First-principles data

With DFT (r2SCAN), we obtain for YbMoO$_{4}$Cl (P$\bar{1}$) a m*$_{DOS}$ (electrons) of 17 m_0, a CB effective density of states at 300 K of 1.7e+21 cm⁻³, an energy offset of the next same-spin conduction band of 0.00 eV, a ΔE from CBM to opposite-spin CBM of 2.78 eV, an effective mass of a hole (m*$_{h}$) of 2.9 m_0 and a hole density-of-states effective mass of 7.6 m_0. Calculations on HfVF$_{6}$ (C2/m) with r2SCAN+U yield a m*$_{DOS}$ (electrons) of 1.5 m_0, a CB effective density of states at 300 K of 4.8e+19 cm⁻³, an energy offset of the next same-spin conduction band of 0.01 eV, an effective mass of a hole (m*$_{h}$) of 19 m_0, a hole density-of-states effective mass of 25 m_0 and an effective DOS N$_{v}$ (T = 300 K) of 3.1e+21 cm⁻³. Calculations on Pb(VO)$_{2}$(PO$_{4}$)$_{2}$ (P2$_{1}$/c) with r2SCAN+U yield a m*$_{DOS}$ (electrons) of 18 m_0, a CB effective density of states at 300 K of 1.9e+21 cm⁻³, an energy offset of the next same-spin conduction band of 0.00 eV, an effective mass of a hole (m*$_{h}$) of 20 m_0, a hole density-of-states effective mass of 12 m_0 and an effective DOS N$_{v}$ (T = 300 K) of 1.1e+21 cm⁻³. Calculations on KRhF$_{6}$ (R$\bar{3}$) with DFT (r2SCAN) yield a m*$_{DOS}$ (electrons) of 21 m_0, a CB effective density of states at 300 K of 2.5e+21 cm⁻³, an energy offset of the next same-spin conduction band of 0.00 eV, a hole density-of-states effective mass of 29 m_0, an effective DOS N$_{v}$ (T = 300 K) of 3.9e+21 cm⁻³ and a separation of the two highest valence bands in the VBM spin channel of 0.52 eV. With r2SCAN+rVV10, we obtain for BaCa$_{2}$P$_{2}$ (P$\bar{3}$m1) a m*$_{DOS}$ (electrons) of 1.4 m_0, a CB effective density of states at 300 K of 4.1e+19 cm⁻³, an energy separation to the next conduction band of 1.40 eV, an effective mass of a hole (m*$_{h}$) of 2.0 m_0, a hole density-of-states effective mass of 7.2 m_0 and an effective DOS N$_{v}$ (T = 300 K) of 4.8e+20 cm⁻³. Calculations on Cs$_{2}$Ho$_{2}$HfS$_{6}$ (C2/m) with r2SCAN+rVV10 yield a m*$_{DOS}$ (electrons) of 0.79 m_0, a CB effective density of states at 300 K of 1.8e+19 cm⁻³, an energy separation to the next conduction band of 0.48 eV, an effective mass of a hole (m*$_{h}$) of 0.85 m_0, a hole density-of-states effective mass of 2.1 m_0 and an effective DOS N$_{v}$ (T = 300 K) of 7.4e+19 cm⁻³. With r2SCAN+rVV10, we obtain for C18H22Cl4N10O3Re2 (C2/m) a m*$_{DOS}$ (electrons) of 13 m_0, a CB effective density of states at 300 K of 1.2e+21 cm⁻³, an energy separation to the next conduction band of 0.00 eV, an effective mass of a hole (m*$_{h}$) of 37 m_0, a hole density-of-states effective mass of 14 m_0 and an effective DOS N$_{v}$ (T = 300 K) of 1.3e+21 cm⁻³. Calculations on Na$_{2}$Ag$_{2}$CaBr$_{6}$ (C2/m) with r2SCAN+rVV10 yield a m*$_{DOS}$ (electrons) of 0.32 m_0, a CB effective density of states at 300 K of 4.5e+18 cm⁻³, an energy separation to the next conduction band of 1.85 eV, an effective mass of a hole (m*$_{h}$) of 2.8 m_0, a hole density-of-states effective mass of 5.9 m_0 and an effective DOS N$_{v}$ (T = 300 K) of 3.6e+20 cm⁻³.